Computed values

monoclinic KNa2N9 (C2/m)
functional: LDA
remark: doubtful: it includes the strain energy of another functional's geometry
energy of mixing from NaN3 and KN3 in the C2/m structure: 3.722 meV/atom